Computed values

| Compound | Symmetry | Case | Theory | Computed energy band gap [eV] |
|---|---|---|---|---|
| Li$_{6}$CdZn intermetallic | R$\bar{3}$m | (0001) biaxial strain, ε = -3.6% | GGA-PBEsol | 0.00 |